We ran r²SCAN on orthorhombic ScReB2 (No. 62) (substrate: AlN(0001)) and found that its in-plane strain for the best simple epitaxial match to (0001)-oriented AlN is 4.5 % and its minimal coincident interface area (MCIA) with AlN(0001) at 2% tolerance is 226 Å².